Simulation summary

With r2SCAN, we obtain for a neutral vacancy on the Zn sublattice in KZnLaH6 (space group P3m1) (54-atom supercell, elemental reference states) a formation energy of 3.87 eV.
Calculations on a neutral Al antisite on the Ga site in GaAl2P2As (space group Imm2) (30-atom supercell, elemental reference states) with SCAN (remark: doubtful: it includes the strain energy of another functional's geometry) yield a formation energy of -0.53 eV.
Calculations on a neutral vacancy on the Al sublattice (next to 8 Al and 4 Ti) in Ti4Nb3Al9 (space group P4/mmm) (32-atom supercell, elemental reference states) with r2SCAN yield a formation energy of 1.36 eV.
Calculations on a neutral vacancy on the vanadium sublattice (site 2 of 2) in HfTiV2O8 (space group Cmm2) (24-atom supercell, elemental reference states) with r2SCAN (remark: doubtful: it includes the strain energy of another functional's geometry) yield a formation energy of 7.83 eV.
With MACE-MPA-0+D3(BJ) (machine-learned potential), we obtain for a neutral C antisite on the Si site (site 4 of 5) in SnSi5C6 (space group P3m1) (48-atom supercell, elemental reference states) a formation energy of 4.11 eV.
With PET-OMat-S (machine-learned potential), we obtain for a neutral vacancy on the P sublattice (site 4 of 4) in Hf3Si3P8 (space group C2) (28-atom supercell, elemental reference states) a formation energy of 0.98 eV.
Calculations on a neutral vacancy on the O sublattice (site 4 of 4) in BaSrTi2O6 (space group P4mm) (30-atom supercell, elemental reference states) with SevenNet-0 (machine-learned potential) yield a formation energy of 5.20 eV.
Calculations on neutral H at an interstitial site in MoSi2-type FeAl2 (space group I4/mmm) (27-atom supercell, elemental reference states) with PBE (remark: doubtful: it includes the strain energy of another functional's geometry) yield a formation energy of 0.62 eV.
With PBEsol, we obtain for a neutral vacancy on the O sublattice (site 4 of 6) in Ga3AlO6 (space group Cm) (30-atom supercell, elemental reference states) a formation energy of 5.01 eV.
Calculations on a neutral Mn-on-Al antisite in NbMn2Al (space group Fm-3m) (32-atom cell, from the pure elements) with MACE-MPA-0 (machine-learned potential) yield a formation energy of 1.32 eV.
With PBE, we obtain for a neutral Ge antisite on the C site (site 2 of 2) in GeSi9C2 (space group Pm) (24-atom supercell, elemental reference states) (remark: doubtful: it includes the strain energy of another functional's geometry) a formation energy of 0.90 eV.
With PBE, we obtain for a neutral vacancy on the O sublattice (4-fold site) in Zr3TiO8 (space group I-42m) (24-atom supercell, elemental reference states) (remark: doubtful: it includes the strain energy of another functional's geometry) a formation energy of 5.34 eV.